FeCoSi (P-3m1)
functional: PBE
ΔEf: -0.40 eV/atom

Y4Pt3Hg (Pm)
functional: r²SCAN
ΔEf: -1.15 eV/atom

LuSc2Hf6 (P63/mmc)
functional: r²SCAN
ΔEf: 0.02 eV/atom

K2ZnPo2 (Ibam)
functional: r2SCAN+rVV10
ΔEf: -0.84 eV/atom

CsNdNb2O7 (P4/mmm)
functional: r²SCAN
ΔEf: -3.07 eV/atom

YbPdZn (Pnma)
functional: r²SCAN
ΔEf: -0.73 eV/atom

Cd2TeI2 (P3m1)
functional: r2SCAN+rVV10
ΔEf: -0.53 eV/atom

K3Na3Lu8O15 (C2/m)
functional: r2SCANh
ΔEf: -3.15 eV/atom

CaThF6 (P-6m2)
functional: PBE0
ΔEf: -4.15 eV/atom

Zr2W3C5 (P63/mmc)
functional: r²SCAN
ΔEf: -0.41 eV/atom

CrN (chromium nitride) (P63/mmc), no spin
functional: PBE
ΔEf: -0.50 eV/atom
lab value: CrN (Fm-3m): formation enthalpy = -28.3 kcal/mol, or -0.614 eV/atom (298 K)

Na3CrO4 (I-42m)
functional: r2SCAN+U
ΔEf: -1.91 eV/atom

CsPS3 (Immm)
functional: r²SCAN
ΔEf: -0.85 eV/atom

CaMnAs2 (P21/m)
functional: r²SCAN
ΔEf: -0.90 eV/atom

Cs2LiAgF6 (P-3m1)
functional: r²SCAN
ΔEf: -2.36 eV/atom

CeNiAl4 (Cmcm)
functional: r²SCAN
ΔEf: -0.56 eV/atom

ICl3 (iodine trichloride) (P-1)
functional: r2SCAN+D4
ΔEf: -0.33 eV/atom
lab value: formation enthalpy = -178 kJ/mol for I2Cl6 (triclinic)

SmTlPb2 (I4/mmm)
functional: r²SCAN
ΔEf: -0.41 eV/atom

LiLaTeF2 (R3m)
functional: HSE06
ΔEf: -2.95 eV/atom

Ba3P4O13 (barium tetraphosphate) (P1)
functional: r²SCAN
ΔEf: -2.86 eV/atom

K2Mn2FeS4 (Ibam)
functional: r2SCAN+rVV10
ΔEf: -1.16 eV/atom

Ca3Mn2N2F4 (Pmmn)
functional: r²SCAN
ΔEf: -2.65 eV/atom

KH3 (Cmcm)
functional: PBE
ΔEf: -0.08 eV/atom

MnGeO3 (manganese metagermanate) (Pnna)
functional: r2SCAN+U
ΔEf: -1.94 eV/atom